Compound; Symmetry; Case; Functional; Calculated bandgap [eV]; experiment
Al2 Mg1 S2 Se2; #5; -; LDA; 2.4; -
calcium dicarbide-II; -; same cell size and shape as EuC2; HSE12s; 3.8; -
Ni2CoSn; F-43m; -; PBEsol+DMFT; 0.0; -
Cd1 Se3 Zn2; #36; -; LAK; 2.0; -
tantalum disulphide; #42; initial structure Fmm2; optB88-vdW; 0.0; -
Ag1 Al1 Cd1 Te3; #8; -; evGW@r2SCAN; 1.6; -
molybdenum(IV) selenide; #12; +0.75% equibiaxial strain in (100); r2SCAN; 0.0; unstrained MoSe2 (2H, P63/mmc): band gap = 1.1 eV (bulk, indirect)
B4 Cr1 Fe1 Nb4; #83; -; r2SCAN; 0.0; -
indium(II) sulfide; #58; [010]–[100] shear strain: +1.12%; PBEsol; 0.8; unstrained InS (orthorhombic, Pnnm): band gap = 1.9 eV
Ca1 Se6 Zn5; #12; -; HSE06; 1.4; -
Ag1 In1 Mn1 Te3; #8; collinear up-up-down state; B3LYP; 1.6; -
CsHgScF6; P312; on the lattice of CsHgGaF6; OFR2; 3.5; -
Co1 Cr1 O6 Y2; #148; -; WC; 0.5; -
Hg1 Li2 Se4 Si1; #5; -; HISS; 3.3; -
Ge2 Np1 Rh2; #139; (110) in-plane biaxial strain of +1.5%, no out-of-plane cell relaxation; PBEsol; 0.0; -
Ga1 Mo1 Pt1; #65; same cell size and shape as MoPtAl; HSE06; 0.0; -